Q: What does HSE06-D3(BJ)//r²SCAN+rVV10 give for the etch step (*GeH)(*Si)2Si(OH) + HF(g) + H2O(g) → (*GeH)(*Si)2SiF + H2O(g) + H2O(g) (HF replacing OH, with H2O as the proton's relay) on dimerized Si0.5Ge0.5(100) with OH at the Si end and H at the Ge end of each dimer, on alternating sides of the row (initial d(Si–O) = 1.66 Å, d(Si–Si) = 2.35 and 2.36 Å, d(Si–Ge) = 2.47 Å at the reacting Si, 1.66 Å bond cleaved, 1.22 nm² supercell) (remark: its k-points omit Γ, so the gap may be too wide; one random arrangement of the alloy; the saddle covers only part of the step)?
A: The calculated E_gap (thin slab, incl. surface states, TS) is 1.84 eV.

Task: estimate the HSE06 on r²SCAN geometries result for a Ga atom (bonded to 5 O at 1.86 to 2.10 Å) in a-InGaZnO (In:Ga:Zn = 1:3:2) (defect-free quenched configuration #6) (remark: such values missed their lab check; a learned potential made the glass).
Answer: ⁷¹Ga quadrupolar coupling constant C_Q -17.3 MHz

Task: estimate the G0W0@ωB97X-D3(BJ)//ωB97X-D3(BJ) result for gaseous Si(NMe2)2(NEtMe) (name: bis(dimethylamido)(ethylmethylamido)silicon) (remark: not checked against measurements).
Answer: binding energy of occupied level 25, counted from the highest, with levels of like energy grouped 22.7 eV, binding energy of occupied level 26, counted from the highest, with levels of like energy grouped 23.8 eV, binding energy of occupied level 27, counted from the highest, with levels of like energy grouped 27.4 eV and binding energy of occupied level 28, counted from the highest, with levels of like energy grouped 27.9 eV

Q: What does HISS give for V_O–N complex near the a-HfO2/a-SiO2 interface (depth in a-HfO2 = 2.7 Å, relative to interface 1) (remark: one site in one model; the same calculation in HSE06 missed its lab check)?
A: The +1/-1 trap level above the valence band edge of amorphous HfO2 is 2.78 eV.

Q: What does B3LYP-D4/C-PCM give for the first intermediate in the aqueous cleavage of the Ta-O bond of TaO(OH)2-OTaO(OH)2 (a cluster model of Ta2O5) by HF2⁻ (3 further explicit waters, etchant at 1 mol/L, a path on which the metal first binds the new group; at this point: with the bond whole and a new group other than water on the metal)?
A: The Ta–O distance to the leaving group is 2.117 angstrom and the angle between the newly formed bond and the leaving-group bond is 84 deg.

Q: What does HSE06 on r²SCAN geometries give for a Zn atom (bonded to 4 O at 1.93 to 2.01 Å) in amorphous gallium-zinc oxide (1:5 Ga:Zn) (defect-free quenched configuration #6) (remark: such values missed their lab check; a learned potential made the glass)?
A: The ⁶⁷Zn quadrupole coupling constant (C_Q) is -13.6 MHz.

Q: What does optB88-vdW//rev-vdW-DF2 give for atomic H adsorbed on Si-terminated tetragonal WSi2(112) precovered with 4.8 CH per nm² (1.24 nm² cell) (remark: the same calculation in rev-vdW-DF2 missed its lab check on clean surfaces; the surface itself rearranges)?
A: The ΔE_f (vs. H2(g)) is -0.71 eV and the E_ads − E_ads(clean surface), positive if weaker is -0.13 eV.

Q: What does r2SCAN meta-GGA give for the Al–B complex (Al_Si–B_Si) in 4H-carborundum (P6_3mc) (4H polytype, charge 0, on the Si site with 4 C at 1.88 to 1.89 Å and the Si site with 4 C at 1.89 to 1.90 Å, atom: Al with 4 C at 1.97 to 2.05 Å, part of the defect)?
A: The ground-state partial charge on aluminum from Bader analysis is 2.29 e.

Task: estimate the transition-state theory on r²SCAN+rVV10 result for the etch step (*O)3SiH + H2O(g) → (*O)2SiH(OH) + *OH (H2O breaking the Si-O back bond) on (101) α-cristobalite SiO2 bearing 4.9 Si-H bonds per nm² (1.63 nm² surface cell) (remark: this method missed its lab check on barriers).
Answer: base-10 logarithm of the reaction rate in s⁻¹ per unoccupied site, starting from the gaseous reactant at 1 Torr and 25 °C -17.4, base-10 logarithm of the reaction rate in s⁻¹ per unoccupied site, starting from the gaseous reactant at 1 Torr and 250 °C -9.0, base-10 logarithm of the reaction rate in s⁻¹ per unoccupied site, starting from the gaseous reactant at 1 Torr and 600 °C -4.4, log₁₀[k(25 °C)/s⁻¹] for reaction from the adsorbed complex -11.8 and log₁₀[k(250 °C)/s⁻¹] for reaction from the adsorbed complex -1.9

Task: estimate the RPBE ΔSCF on r²SCAN+rVV10 geometries result for an O atom (bonded to 3 Ir of the surface; one of 2 alike) of the adsorbed product of the step O2 → O* + O* (O2 dissociates at its O-O bond) on bare Ir(111) surface (adsorbed at a surface density of 0.98 × 10¹⁴ per cm²) (remark: not checked against measurements; the product may have lower forms).
Answer: O 1s BE shift from O with 2 bonded H neighbors in H2O vapor (WF of the adsorbate-free surface added) -4.31 eV

Q: What does DFT-LDA give for polar orthorhombic (Pca2_1) Hf0.5Zr0.5O2, Si on 6.25% of cation sites, uncompensated O vacancies on 1.56% of O sites (stress-free, single Hf15Zr15Si2O63 special quasirandom structure, collective polarization reversal through the Pbcm intermediate with oxygen crossing the cation planes) (remark: the same calculation in r2SCAN+rVV10 missed its lab check; real films switch at far lower fields)?
A: The forward-switching intrinsic E_c, from the steepest gradient of the energy–polarization path is 21.8 MV/cm and the intrinsic coercive field from the maximum slope of the switching path, backward is 16.1 MV/cm.

Task: estimate the r2SCAN meta-GGA result for an O atom (bonded to 2 In and 3 Zn; to 1 In and 3 Zn without the defect; 3.26 Å from the defect) at interstitial H (charge -1; as H on metal; nearest metals Zn at 1.7 Å, In at 1.9 Å, Zn at 2.6 Å, In at 3.2 Å and In at 3.3 Å) in a-InGaZnO (In:Ga:Zn = 5:1:3) (remark: such values missed their lab check; a learned potential made the glass; usually not the lowest form at this charge; includes a lasting rearrangement of the glass).
Answer: ¹⁷O NMR quadrupolar coupling parameter C_Q 1.98 MHz and electric field gradient asymmetry parameter 0.61

Task: estimate the r²SCAN + one-dimensional multiphonon theory with HSE06 coupling result for Cr replacing Zn (Cr_Zn) in wurtzite zinc monoxide (P6_3mc) (total magnetization (μB): 2 for q = +2, 3 for q = +1) (remark: from an extrapolated curve; other routes probably dominate; such values missed their lab check badly, and real capture can be far faster).
Answer: direct NMP electron capture cross section, 300 K, charge state +2 1.2e-17 cm²

Task: estimate the PBEsol on r²SCAN+rVV10 geometries result for a free-standing (100) slab of polar orthorhombic (Pca21) Hf0.5Zr0.5O2 with 6 cation layers (polar axis c, Hf and Zr in alternate planes, 1×2 cell, bare, doped with 1 La for Hf and 1 F for O per 51 Å² cell, dopants in the middle layers) (remark: not checked against measurements; its sign can depend on which middle layer the dopants took).
Answer: ΔE_vac(doped) − ΔE_vac(undoped), both taken as the originally higher-E_vac face minus the originally lower one -0.31 eV

Q: What does r2SCAN meta-GGA give for polar o-phase HfO2 (Pca21, No. 29) with anion-site fractions of 1.56% N and 1.56% H (zero stress, Hf32O62NH supercell, homogeneous switching with the polar and spacer layers exchanging roles) (remark: not checked against measurements)?
A: The ΔE between final and initial polarization states, E_final − E_initial, with dopants kept on their original sites is 17.6 meV per formula unit and the c-axis spontaneous polarization, half the polarization change on switching is 51.8 μC cm⁻².

Task: estimate the r2SCAN meta-GGA result for an O atom (bonded to 1 Ga and 3 Zn; 3.44 Å from the defect) at interstitial H (charge -1; as a hydroxyl; nearest metals Ga at 2.4 Å, Zn at 2.5 Å, Zn at 3.1 Å, Ga at 3.1 Å and Zn at 3.2 Å) in amorphous gallium-zinc oxide (2:1 Ga:Zn) (remark: such values missed their lab check; a learned potential made the glass; it may ionize in a larger cell; metals trap two of the electrons).
Answer: ¹⁷O NMR quadrupolar coupling parameter C_Q -2.37 MHz and electric field gradient asymmetry parameter 0.80

Q: What does RPBE//rev-vdW-DF2 give for HCOO adsorbed on Ru(0001) precovered with hexafluoroacetylacetonate at 1.3 per nm² (1.59 nm² cell, hfac: hexafluoroacetylacetonate) (remark: the same calculation in rev-vdW-DF2 missed its lab check on clean surfaces)?
A: The formation energy taking H2O(g), CH4(g) and H2(g) as reference states is 1.64 eV.

Q: What does B2GP-PLYP-D3(BJ)//ωB97X-D3(BJ) give for the gas-phase dissociative electron attachment e⁻ + CrCp(CO)(NO) → CrCp(CO) + NO⁻ (remark: not checked against measurements)?
A: The thermodynamic threshold (T = 0 K) is 1.37 eV.

Q: What does harmonic transition-state theory on optB88-vdW//rev-vdW-DF2 give for CH3C* → CH3* + C* on θ-CuAl2(101) (Al/Cu termination) (remark: the same calculation in rev-vdW-DF2 missed its lab check on barriers)?
A: The log10(k_f/s⁻¹) at 200 °C is -1.4, the log10(k_f/s⁻¹) at 300 °C is 1.2 and the log10(k_f/s⁻¹) at 400 °C is 3.0.

Q: What does PBE0-D3(BJ)//ωB97X-D3(BJ) give for gaseous Y(NMe2)2(OH) (name: bis(dimethylamido)(hydroxo)yttrium) (remark: not checked against measurements)?
A: The vertical IP is 7.08 eV, the adiabatic IE is 6.77 eV, the EA_v is 0.23 eV, the AEA is 0.45 eV and the vertical detachment energy (VDE) of the anion is 0.65 eV.

Q: What does HSE06-D3(BJ)//r²SCAN+rVV10 give for the reaction Te (adatom) + P (top layer) → Te (top layer) + P (adatom) (an adatom's exchange into the top layer) on clean (110) face of InP (1.47 nm² surface cell) (remark: not checked against measurements)?
A: The activation energy barrier (E_a) is 1.09 eV and the reverse barrier is 0.75 eV.

Q: What does HSE06 on r²SCAN geometries give for perfect 60° dislocation with an interstitial Zn at its core, in elemental silicon (Fd-3m) (Burgers vector 1/2⟨110⟩, line along ⟨110⟩, glide plane (111), core structure: glide set, with a 5/7 ring and its core atoms paired along the line, one defect per 15.4 Å of line) (remark: not checked against measurements)?
A: The lowest-formation-energy charge state in the dislocation core, E_F at midgap is 0.00 e, the lowest-formation-energy charge state in the bulk crystal, E_F at midgap is 1 e, the (+2/+1) transition level above the bulk valence band maximum for the defect in bulk material is 0.34 eV and the (+1/0) transition level above the bulk valence band maximum for the defect in bulk material is 0.74 eV.

Task: estimate the r²SCAN+rVV10 result for the reaction P-O + H2S → P-SH + H-O of one molecule with one P-O bond in phosphorus-doped oxide (PSG) with 1 P per 8 Si (Si32P4O74 cell) (for one 1.58 Å P–O bond chosen for a low-energy transition state, attacked P bonded to 4 O, leaving O bonded to 1 P and 1 Si with a bond angle of 143°) (remark: this method missed its lab check on reaction energies; the glass is a bond-switching model).
Answer: Δ_rG at 25 °C and gas partial pressures of 1 bar each 0.54 eV, Δ_rG at 400 °C and gas partial pressures of 1 bar each 1.14 eV and Δ_rG at 900 °C and gas partial pressures of 1 bar each 1.90 eV

Q: What does r²SCAN+rVV10 give for polar Pca2₁ HfO2 with cation-site fractions of 6.25% Sr and 6.25% Mo (cell relaxed to zero stress, single Hf28Sr2Mo2O64 SQS, all units switched together via the tetragonal structure)?
A: The mean anion displacement between the two polarization states, relative to the cations is 0.551 angstrom and the effective charge per anion over the polarisation reversal path is -1.96 e.